Computed values

hybrid DFT (HSE06) run on Rb2KAg3Sb2 (space group No. 166), +2% biaxial strain in the (10-10) plane finished: calculated direct gap E_g,dir = 1.942 eV
DFT (r2SCAN) run on Ga2B2N3As (space group No. 44) finished: calculated direct gap E_g,dir = 2.267 eV
HSE12s run on Pt2Te2Se3S5 (space group No. 1) finished: calculated direct gap E_g,dir = 0.824 eV
PBE0@PBE run on Ba3SrNb2O9 (space group No. 194), +1% biaxial strain in the (0001) plane finished: calculated direct gap E_g,dir = 5.976 eV
GLLB-SC run on CsNaOsO4 (space group No. 82), -1% uniaxial strain along [001] finished: calculated direct gap E_g,dir = 2.244 eV
DFT (r2SCAN) run on B4NP2As (space group Pm) finished: calculated direct gap E_g,dir = 0.483 eV
GFN1-xTB (tight binding) run on GaB3N2P2, 2D slab finished: calculated direct gap E_g,dir = 1.453 eV
DFT (PBEsol) run on Na4LiI5 (space group No. 166) finished: calculated direct gap E_g,dir = 3.660 eV
optPBE-vdW run on Cd5Zn2S6Se (space group No. 160) finished: calculated direct gap E_g,dir = 1.086 eV
hybrid DFT (HSE06) run on Ag2SiS3 (space group P21/c), +3% uniaxial strain along [010] finished: calculated direct gap E_g,dir = 2.691 eV
r2SCAN+rVV10 run on HfSn4S4Se6 (space group No. 156) finished: calculated direct gap E_g,dir = 1.228 eV
r2SCAN+D3(BJ) run on NaNbS2 (space group P-6m2), -1% biaxial strain in the (0001) plane finished: calculated direct gap E_g,dir = 1.715 eV
HSE06+D3 run on CF5NS2 (space group No. 2), +2% biaxial strain in the (100) plane, other dimensions held finished: calculated direct gap E_g,dir = 4.831 eV
DFT (r2SCAN) run on CuAlF4 (space group No. 215) finished: calculated direct gap E_g,dir = 0.951 eV
RS-DDH run on PbB2Te4 (space group No. 97) finished: calculated direct gap E_g,dir = 1.452 eV
hybrid DFT (HSE06) run on Pb2Ge3Se5 (space group No. 166) finished: calculated direct gap E_g,dir = 0.375 eV
AM05 run on BaCa3O4 (space group No. 65), at 1.5 GPa finished: calculated direct gap E_g,dir = 2.793 eV
HISS+SOC run on C7H4F2Se (space group No. 11), at 1 GPa finished: calculated direct gap E_g,dir = 2.073 eV, orientationally averaged effective hole mass (harmonic average) = 0.690 m_0
hybrid DFT (HSE06) run on In2Ga3P4Sb (space group No. 8), +2.4% uniaxial strain along [010] finished: calculated direct gap E_g,dir = 1.495 eV
DFT (r2SCAN) run on Ag2CdSiS2Se2 (space group No. 5), +0.8% uniaxial strain along [010] finished: calculated direct gap E_g,dir = 1.212 eV
SCAN+rVV10 run on MgAl2SiO6 (space group R3) finished: calculated direct gap E_g,dir = 6.949 eV
HSE06+D3(BJ) run on C2HCl5 (space group Pnma), +0.8% uniaxial strain along [001] finished: calculated direct gap E_g,dir = 6.072 eV
DFT (LDA) run on CaS2C2O6Br6 (space group No. 148) finished: calculated direct gap E_g,dir = 3.090 eV
GW (G0W0 from r2SCAN) run on C7H3F2P (space group No. 11) finished: calculated direct gap E_g,dir = 5.001 eV
DD-RSH-CAM run on SrCaMg4O6 (space group No. 12), +1.5% biaxial strain in the (001) plane finished: calculated direct gap E_g,dir = 6.395 eV
TPSSh run on BaZn2As2 (space group No. 164), +1% biaxial strain in the (0001) plane finished: calculated direct gap E_g,dir = 0.823 eV, median energy of optical excitations = 3.886 eV
DFT (LDA) run on Kr (space group No. 229), at 1 GPa finished: calculated direct gap E_g,dir = 6.912 eV [experiment: Kr (solid, Fm-3m) at ambient pressure: band gap = 11.7 eV (20 K, optical absorption)]
HSE06+D3(BJ) run on C6H10O3 (space group No. 145), at 6 GPa finished: calculated direct gap E_g,dir = 6.154 eV
HSE12 run on ε-Bi2O3, -2.4% biaxial strain in the (001) plane finished: calculated direct gap E_g,dir = 3.442 eV [experiment: unstrained Bi2O3 (β, tetragonal, P-421c): band gap = 2.58 eV]
HSEsol run on zinc-blende InN finished: calculated direct gap E_g,dir = 0.549 eV [experiment: band gap = 0.61 eV (zincblende, direct)]
HSE06+D3 run on LiCdI3 (space group C2/m) finished: calculated direct gap E_g,dir = 3.628 eV
PBE0@PBE run on Mg2GeSiO6 (space group No. 9), +2.4% uniaxial strain along [001], other dimensions held finished: calculated direct gap E_g,dir = 6.102 eV